First-principles data

Formula & Space group & Functional & Occupation n_4p per Rb atom & DOS-weighted average of E − E_VBM over occupied Rb 4p states [eV] & Occupation n_6p per Po atom & DOS-weighted average of E − E_VBM over occupied Po 6p states [eV] \\
\hline
Rb2MgPo2 & Ibam & r²SCAN+rVV10 & 6.0 & -11.10 & 5.3 & -1.01 \\